DFT results

PET-MAD-S 1.6 (machine-learned potential) run on BaGa2 (I41/amd) (remark: doubtful: the cell is unstable against strain in DFT) finished: elastic tensor component C44 = 26.17 GPa, Hill-averaged Poisson ratio = 0.281
MACE-MPA-0 (machine-learned potential) run on Mg2Hg3SeTe4 (R3m) finished: elastic tensor component C44 = 10.57 GPa, Hill-averaged Poisson ratio = 0.332, longitudinal wave velocity of the polycrystalline aggregate = 2.988 km s⁻¹, transverse elastic wave velocity in the polycrystal = 1.497 km s⁻¹, ΘD (elastic) = 153.0 K
MACE-MPA-0 (machine-learned potential) run on CaNi2PdZn2 (P-3m1, No. 164) finished: elastic tensor component C44 = 31.92 GPa, Hill-averaged Poisson ratio = 0.283, longitudinal wave velocity of the polycrystalline aggregate = 4.079 km s⁻¹, transverse elastic wave velocity in the polycrystal = 2.243 km s⁻¹, ΘD (elastic) = 292.1 K
DFT (PBEsol) run on TlAlPAs (R3m) finished: elastic tensor component C44 = 27.36 GPa, Hill-averaged Poisson ratio = 0.284, longitudinal wave velocity of the polycrystalline aggregate = 4.322 km s⁻¹, transverse elastic wave velocity in the polycrystal = 2.373 km s⁻¹, ΘD (elastic) = 269.8 K
DFT (PBEsol) run on BaSrCd2Zn2 (P-3m1) finished: elastic tensor component C44 = 8.52 GPa, free-carrier plasma energy averaged over all directions = 4.548 eV, ab-plane unscreened plasma frequency = 4.959 eV, Drude plasma frequency for light polarized along c = 3.584 eV, (ρλ)_avg over directions = 13.63 10⁻¹⁶ Ω m², ρ0λ within the basal plane = 12.10 10⁻¹⁶ Ω m²
PET-OMat-S (machine-learned potential) run on TiSi2C3 (P3m1) finished: elastic tensor component C44 = 40.86 GPa, Hill-averaged Poisson ratio = 0.299
Stillinger-Weber (force field) run on Hg4SSe2Te (I-42m) finished: elastic tensor component C44 = 22.56 GPa, Hill-averaged Poisson ratio = 0.342, longitudinal wave velocity of the polycrystalline aggregate = 3.087 km s⁻¹, transverse elastic wave velocity in the polycrystal = 1.512 km s⁻¹, ΘD (elastic) = 165.3 K
PET-MAD-S 1.6 (machine-learned potential) run on InSc2Zr (P4/mmm) finished: elastic tensor component C44 = 62.06 GPa, Hill-averaged Poisson ratio = 0.288, longitudinal wave velocity of the polycrystalline aggregate = 4.414 km s⁻¹, transverse elastic wave velocity in the polycrystal = 2.410 km s⁻¹, ΘD (elastic) = 281.1 K